DFT results

crystal; symmetry; theory; result
GePt2; P63/mmc, no. 194; DFT-PBE; "mass per unit volume 16.03 g/cm3; mean nearest-neighbour (NN) spacing 2.595 angstrom; a 4.238 angstrom; cell parameter along the c axis 6.165 angstrom; average Pt-site bond length (first coordination sphere) 2.836 angstrom"
TaNb3C4; Imm2; DFT-r2SCAN; "mass per unit volume 9.096 g/cm3; mean nearest-neighbour (NN) spacing 2.265 angstrom; a 3.055 angstrom; lattice parameter b 11.46 angstrom; cell parameter along the c axis 5.297 angstrom; ⟨d_NN⟩ (C site, 6-fold coordination) 2.273 angstrom"